DFT results

non-crystalline In–Ga–Zn oxide with [In]:[Ga]:[Zn] = 1:1:4, O atom (bonded to 2 In and 1 Zn at 1.90 to 2.07 Å), pristine structure from quench run 2 by LAK on r2SCAN geometries (remark: such values missed their lab check; a learned potential made the glass) => ¹⁷O C_Q 4.16 MHz
N substituting for O near the a-HfO₂/a-InGaZn₄O₇ interface, 6.7 Å into the a-InGaZn₄O₇ from interface 1 by HISS (remark: one site in one model; a metastable level in HSE06; includes a wider rearrangement of the stack; the same calculation in HSE06 missed its lab check) => (+1/0) charge transition level above the VBM of amorphous InGaZn₄O₇ 2.16 eV
Al₂La in Fd3̄m, O interstitial (Oᵢ) by PBEsol + defect scattering theory (remark: not checked against measurements) => dilute-limit defect resistivity per at.% 22.5 μΩ cm per at.%
gaseous ReMe⁺, sextet, cation of: methylrhenium by PBE0-D3(BJ)//ωB97X-D3(BJ) => electronic spin-splitting energy, E(S = 1/2) − E(S = 5/2) 0.68 eV